Computed values

Within SevenNet-l3i5 (machine-learned potential), MgSiN2 (P3m1, trigonal) is found to have an average volume per atom of 11.2 A^3/atom.